{"compound": "zirconium tin platinum selenide (ZrSn2PtSe8)", "space_group": "C2", "system": "2D sheet, layer count 2", "method": "LDA", "E_vac − E_CBM [eV]": 5.3}
{"compound": "Pb3Sn2Se2Te3", "space_group": "R3m", "system": "(11-20) surface, 8.8 Å film", "method": "rSCAN", "E_vac − E_CBM [eV]": 3.7}
{"compound": "Zn2Hg3SeTe4(010)", "space_group": "Imm2", "system": "8.9 Å slab", "method": "GGA-PBEsol", "E_vac − E_CBM [eV]": 4.2}
{"compound": "cesium fluoride (CsF2)", "space_group": "I4/mmm", "system": "(001) face, 14.2 Å slab", "method": "vdW-DF3-opt1", "E_vac − E_CBM [eV]": 6.8}
{"compound": "AlSrSiH(11-20)", "space_group": "P3m1", "system": "16.8 Å slab", "method": "r2SCAN+D3(BJ)", "E_vac − E_CBM [eV]": 3.3}
{"compound": "PuOF(100)", "space_group": "P4/nmm", "system": "7.8 Å slab", "method": "r2SCAN+SOC", "E_vac − E_CBM [eV]": 1.9}
{"compound": "gallium selenide (GaSe2)", "system": "substitutional sulfur impurity at the selenium site (2-fold site) in a sheet, 1 out of 48", "method": "vdW-DF2", "E_vac − E_CBM [eV]": 4.2}
{"compound": "cesium tantalum oxide (Cs3TaO4)", "space_group": "I-42m", "system": "(100) face, 6.1 Å slab", "method": "HSE12s", "E_vac − E_CBM [eV]": 0.8}
{"compound": "zirconium cobalt germanide (ZrCoGe)", "space_group": "Pnma", "system": "(010) face, 3.9 Å slab", "method": "HSE", "remark": "doubtful", "E_vac − E_CBM [eV]": 4.1}
{"compound": "lanthanum bismuth oxide (LaBiO3)", "space_group": "Pnma", "system": "(100) face, 12.9 Å slab", "method": "HSE", "E_vac − E_CBM [eV]": 2.5}
{"compound": "potassium scandium selenide (KScSe2)", "space_group": "R-3m", "system": "(11-20) face, 7.9 Å slab", "method": "GGA-PBEsol", "E_vac − E_CBM [eV]": 2.9}
{"compound": "La2GeI2", "space_group": "R-3m", "system": "2D sheet, layer count 3", "method": "rVV10", "E_vac − E_CBM [eV]": 4.6}
{"compound": "yttrium gallium nitride (YGaN2)", "space_group": "P3m1", "system": "(11-20) face, 3.5 Å slab", "method": "r²SCAN", "E_vac − E_CBM [eV]": 1.7}
{"compound": "In4P3As", "space_group": "R3m", "system": "(11-20) surface, 4.2 Å film", "method": "r2SCAN+D4", "E_vac − E_CBM [eV]": 3.5}
{"compound": "TaNaOCl4", "system": "2D sheet", "method": "SCAN", "E_vac − E_CBM [eV]": 5.0}
{"compound": "magnesium cadmium telluride (MgCdTe2)", "space_group": "Pmn2_1", "system": "(100) face, 11.4 Å slab", "method": "optB88-vdW", "E_vac − E_CBM [eV]": 3.8}
{"compound": "cesium thallium fluoride (CsTlF2)", "space_group": "C2/m", "system": "(001) face, 10.8 Å slab", "method": "GGA-PBEsol", "E_vac − E_CBM [eV]": 1.9}
{"compound": "potassium sodium antimonide (KNa2Sb)", "space_group": "Fm-3m", "system": "(110) face, 5.4 Å slab", "method": "GGA-PBEsol", "E_vac − E_CBM [eV]": 2.3, "experiment": "KNa2Sb (cubic, Fm-3m): electron affinity 1 eV (p-type)"}
{"compound": "ThCs2H2S4(110)", "space_group": "P-1", "system": "9.8 Å slab", "method": "HSE12s", "E_vac − E_CBM [eV]": 1.7}
{"compound": "RbK4F5", "space_group": "C2/m", "system": "(100) surface, 11.0 Å film", "method": "LDA", "E_vac − E_CBM [eV]": 1.7}
{"compound": "cesium rubidium palladium selenide (CsRbPdSe2)", "space_group": "Imm2", "system": "(100) face, 11.5 Å slab", "method": "HISS", "E_vac − E_CBM [eV]": 2.1}
{"compound": "BiSrSe2F", "system": "2D sheet", "method": "HISS", "remark": "doubtful: the cell's symmetry or starting geometry may have kept it from a lower structure", "E_vac − E_CBM [eV]": 4.3}
{"compound": "BiBaS2F(101)", "space_group": "P4/nmm", "system": "11.8 Å slab", "method": "GGA-PBEsol", "E_vac − E_CBM [eV]": 3.8}
{"compound": "Li2EuGeS4", "space_group": "I-42m", "system": "(100) surface, 13.0 Å film", "method": "HISS", "E_vac − E_CBM [eV]": 4.0}